DFT results

1. MgScPt in Pnma, (001) surface, 16.5 Å film: r2SCAN+SOC work function φ 3.4 eV
2. Ni5CuAl4 in P4/mmm, (110) surface, 6.1 Å film: HSE work function φ 4.8 eV